Simulation summary

crystal; symmetry; case; theory; result
Sn₂SrPbO₆; P4/mmm; pressurized to 6 GPa; DFT-PBEsol; calculated E_gap 1.90 eV
Al₄CuPtLa₂; Amm2; -; SevenNet-l3i5 (machine-learned potential); softest optical mode frequency at q = 0 (negative if unstable) 65.68 cm⁻¹